When transfer of one H atom from adsorbed cyclo[CH₂CH₂CH₂CH₂CH₂CH₂] to the surface, giving cyclo[CH₂CH₂CH₂CH₂CH₂CH]*, on the silicon-terminated (110) facet of Mo₅Si₃ is calculated with rev-vdW-DF2 (remark: not checked against measurements), the reaction energy at infinite separation of the adsorbed species is -0.17 eV.

We ran rev-vdW-DF2 on Ta(NH)Cl3 adsorbed on N-terminated ε-TaN(10-11) (remark: some starts fell apart, so it may be short-lived) and found that its d_min(Ta–N), adsorbate Ta to surface N is 2.23 Å, its shortest Ta(adsorbate)–Ta(surface) bond length is 2.89 Å, its d_min(Cl–Ta), adsorbate Cl to surface Ta is 2.47 Å, its d_min(N–Ta), adsorbate N to surface Ta is 2.12 Å, its longest Ta–Cl bond in the adsorbed species is 2.48 Å and its adsorbate Ta–N bond length is 2.06 Å.